## the reaction SiH3OCH3* → CH3O* + SiH3* on Si-terminated ZrSi2(021) (axes c < a < b)
optB88-vdW//rev-vdW-DF2 results
remark: the same calculation in rev-vdW-DF2 missed its lab check
forward activation barrier from the adsorbed reactant: 0.21 eV
transition-state energy referenced to the vapour-phase reactant: -0.58 eV

## gaseous IrFCl2, name: dichlorofluoroiridium
G0W0@ωB97X-D3(BJ)//ωB97X-D3(BJ) results
remark: not checked against measurements
binding energy of the occupied level numbered 7 from the HOMO, degenerate sets counted once: 11.9 eV
binding energy of the occupied level numbered 8 from the HOMO, degenerate sets counted once: 12.5 eV
binding energy of the occupied level numbered 9 from the HOMO, degenerate sets counted once: 12.9 eV
binding energy of the occupied level numbered 10 from the HOMO, degenerate sets counted once: 13.2 eV
binding energy of the occupied level numbered 11 from the HOMO, degenerate sets counted once: 13.5 eV
binding energy of the occupied level numbered 12 from the HOMO, degenerate sets counted once: 13.9 eV

## V_O near the interfaces of SiO₂ on the two polar faces of 4H-SiC, 3.5 Å into the amorphous SiO2 from interface 1, the Si face, (0001), of 4H-SiC against SiO2, total charge 0, reaction: Si-Si + a free H atom → Si• + H-Si, or a bridge of H
LC-ωPBE results
remark: one path at one site in one model; the products have a lower arrangement; not checked against measurements
ΔE_FS vs. the neutral site and an isolated H atom: -1.72 eV

## germanium, interstitial Pt atom (Ptᵢ), N_defect = 1E+20 cm-3, zero defect charge
PBEsol (partly with r2SCAN force constants) + T-matrix and Boltzmann transport results
remark: the same calculation in r2SCAN missed its lab check; from a small supercell, whose images affect the defect strongly; the host's gap nearly or wholly closes in this functional; rough, as an atom is too loosely held to be harmonic; sensitive to a small gap between the defect's levels
k_L (T = 300 K, boundary scattering length 20 nm): 5.23 W m-1 K-1
k_L (T = 300 K, boundary scattering length 100 nm): 8.82 W m-1 K-1
k_L (T = 300 K, boundary scattering length 1000 nm): 12.7 W m-1 K-1

## non-crystalline In–Ga–Zn oxide with [In]:[Ga]:[Zn] = 1:4:1, Ga atom (bonded to 4 O; 2.15 Å from the defect) at an O vacancy (charge +2; the missing O was bonded to 1 Ga and 2 Zn; nearest metals Ga at 2.2 Å, Zn at 2.4 Å, Zn at 2.6 Å, Ga at 3.2 Å and Ga at 3.5 Å)
r2SCAN results
remark: not checked against measurements; a learned potential made the glass; includes a lasting rearrangement of the glass; without the cell's charged background, about 0.2 eV higher per unit of positive charge; with the core hole its sign may differ
initial-state Ga 1s core-level binding energy shift relative to the Ga average in the defect-free film: 0.45 eV
ΔE_B(Ga 1s, initial state) with respect to the same site in the defect-free cell: 0.90 eV

## TaC [Fm-3m], in shear on (111) along [11-2], other stresses relaxed
r2SCAN results
remark: past the first instability in r2SCAN
deformation energy (35% strain in shear): 800.2 meV per atom
deformation energy (38.5% strain in shear): 926.3 meV per atom
deformation energy (42% strain in shear): 1060.4 meV per atom
deformation energy (45.5% strain in shear): 1200.5 meV per atom
deformation energy (49% strain in shear): 1342.0 meV per atom
deformation energy (52.5% strain in shear): 1489.5 meV per atom

## clean c-TaN(100) with a distorted structure, In atom (in Cl2In; bonded to 2 Cl, and to Ta of the surface) of reacted InCl3 (split into Cl2In (on Ta) and Cl (on Ta)), adsorbate coverage of 0.65 per nm²
PBEsol ΔSCF on r2SCAN+rVV10 geometries results
remark: its lab check passed, but had no case like this; the thin slab distorts; the surface is metastable, as it has a lower form; the slab is probably too thin, so it may be 0.4 eV off; its calibration, in a metal, may not carry over; other products may be lower
BE(In 3d5/2) relative to the Fermi edge with single-line experimental calibration: 444.29 eV

## HF₂⁻ attack on a SiF₃-OSi(OH)₃ cluster representing SiO₂ with Si–O bond rupture in aqueous medium, no extra explicit waters, [etchant] = 1 mol/L, by an associative mechanism
LC-ωPBE-D3(BJ)/SMD//B3LYP-D4 results
remark: this method missed its lab check; with so few waters the barrier may be far off
free energy of activation ΔG_act (25 °C, max. rise from reactants or any prior minimum): 57.8 kJ mol⁻¹
decadic logarithm of the Eyring–Polanyi rate per bond in s⁻¹ at 25 °C with etchant at 1 mol dm⁻³: 2.7

## added carbon atom in amorphous W₆₄B₂₀N₁₆, one periodic cell, energetically preferred site, d(W) = 2.12, 2.12, 2.13, 2.13, 2.21, 2.21 Å, ZPE-uncorrected
PBEsol on rescaled r2SCAN geometries results
remark: not checked against measurements; a cell of the glass isn't fully settled; a learned potential made the glass
solution energy per atom at the lowest-energy site, referenced to diamond: -0.32 eV

## Si0.5Ge0.5(100), with OH on each dimer's Si and H on its Ge, on alternate sides of the row, band of the antisymmetric deformation of CH3 bonded to N (12 modes per cell) at the reacting site after the step O-H* + Hf(NMe2)4 → O-Hf(NMe2)3* + HNMe2, 1.2 nm² cell
PBEsol results
remark: one random arrangement of the alloy; the product may have lower forms
harmonic band position averaged over modes with intensities as weights: 1410 cm-1

## Br at the Σ9 (114)[1-10] symmetric tilt grain boundary in bcc Mo, one solute atom per 0.84 nm²
r2SCAN results
remark: only its sign was checked against measurements
Rice-Wang strengthening energy per solute atom (positive = strengthening, negative = embrittling), solute in its most stable site on either fracture surface: -4.85 eV
solute-induced change in work of separation, with the solute at its most stable site on either fracture surface: -0.92 J/m^2

## BiSbTe3 [P2/m], W on Sb's site, an ordered alloy, in the growth that favours it most, with chemical potentials relative to the elements of 0 eV for W and -0.08 eV for Sb
r2SCAN+rVV10 with HSE06 band edges results
remark: an unsure finite-size correction; not checked against measurements
formation energy at the VBM for charge state 0: 1.56 eV
formation energy with the Fermi level at midgap: 1.56 eV

## added fluorine atom in amorphous Ti₄₂C₁₇N₄₁, no ZPVE, mean of per-cell values
r2SCAN results
remark: not checked against measurements; a site's energy may be too low, if the glass itself settled; a cell of the glass isn't fully settled; a most stable site has a host atom moved to another place, and a lower one may have been missed; the glass itself settled at a site, which makes this unsure; a learned potential made the glass
solution energy per atom at the energetically most favourable site, relative to F₂(g): -4.62 eV

## O interstitial in amorphous In-Zn-O (In:Zn = 1:2), mean over 3 sites with 2 In + 2 Zn around the defect's anion
HSE06 results
remark: a learned potential made the glass; not checked against measurements; it may sooner change its charge at some sites; a lower hop is often missed
lowest single-hop barrier (charge -2, the spare oxide ion moves on): 0.53 eV

## polar-oriented GaN with SiO₂ overlayers, O vacancy (charge 0; 2.7 Å into the amorphous SiO2 from the interface at the N face (000-1) of GaN; nearest its centre are Si at 0.9 Å, Si at 1.7 Å and O at 1.8 Å) in a stack
PBEsol on HSE06 geometries results
remark: atoms' shifts narrowly missed their lab check; one small model of the interface
defect-induced Si 2p BE shift in the initial-state approximation (one atom, 0.9 Å from the defect center): 0.31 eV
defect-induced Si 2p BE shift in the initial-state approximation (one atom, 1.7 Å from the defect center): -0.04 eV
defect-induced O 1s BE shift in the initial-state approximation (one atom, 1.8 Å from the defect center): 0.33 eV
defect-induced O 1s BE shift in the initial-state approximation (one atom, 2.3 Å from the defect center): 1.60 eV
defect-induced initial-state O 1s binding-energy shift for one atom 2.4 Å from the defect center (lower-valued of 2 site types at that distance): 0.25 eV
initial-state contribution to the defect-induced O 1s binding-energy shift ΔE_B of an individual atom 2.4 Å from the defect center (algebraically higher of 2 distinct shifts at that distance): 0.59 eV

## amorphous Ga-Zn-O with Ga:Zn = 1:2, O atom (bonded to 2 Ga and 1 Zn; 3.92 Å from the defect) at an O vacancy holding one H (charge +1; as H on metal; the missing O was bonded to 1 Ga and 2 Zn; nearest metals Ga at 1.7 Å, Zn at 2.0 Å, Zn at 2.1 Å, Ga at 3.0 Å and Zn at 3.4 Å)
HSE06 on r2SCAN geometries results
remark: such values missed their lab check; a learned potential made the glass
¹⁷O QCC (C_Q): 4.63 MHz